Simulation summary

## B2 CoAl, (001) plane strained biaxially by +2%
GGA-PBEsol results
remark: without LO-TO splitting
highest zone-center phonon frequency: 326 cm⁻¹

## Ta6AlSi [Pm-3]
SevenNet-l3i5 (machine-learned potential) results
remark: without LO-TO splitting
highest zone-center phonon frequency: 297 cm⁻¹

## Ag2AuCl3 [P-3m1]
PET-OMat-S (machine-learned potential) results
remark: without LO-TO splitting
highest zone-center phonon frequency: 177 cm⁻¹

## rock-salt SrTe, (001) plane strained biaxially by +0.8%
r²SCAN results
remark: without LO-TO splitting
highest zone-center phonon frequency: 120 cm⁻¹

## TaSiC2 [P3m1]
MACE-MPA-0 (machine-learned potential) results
remark: without LO-TO splitting
highest zone-center phonon frequency: 593 cm⁻¹

## Sb2RuFeO6 [C2/m, no. 12]
MACE-MPA-0 (machine-learned potential) results
remark: without LO-TO splitting
highest zone-center phonon frequency: 637 cm⁻¹

## Bi2Te3, ultrathin sheet, biaxially strained in plane by +2%
PET-OMat-S+D3(BJ) (machine-learned potential) results
remark: without LO-TO splitting
highest zone-center phonon frequency: 138 cm⁻¹

## SbF3 [Pm-3m, no. 221]
DFT-LDA results
remark: doubtful; without LO-TO splitting
highest zone-center phonon frequency: 155 cm⁻¹